DFT results

| formula | system | method | weight of P-centered 3p orbitals in the vertical-ionization hole orbital [%] | weight of F-centered 2p orbitals in the vertical-ionization hole orbital [%] | weight of C-centered 2p orbitals in the vertical-ionization hole orbital [%] | weight of H-centered 1s orbitals in the vertical-ionization hole orbital [%] | weight of Nb-centered 4d orbitals in the vertical-ionization hole orbital [%] | weight of P-centered 3s orbitals in the vertical-ionization hole orbital [%] |
|---|---|---|---|---|---|---|---|---|
| gaseous NbF5(PMe3) | name: pentafluoro(trimethylphosphine)niobium | ωB97M-V//ωB97X-D3(BJ) | 49 | 12 | 11 | 9 | 7 | 6 |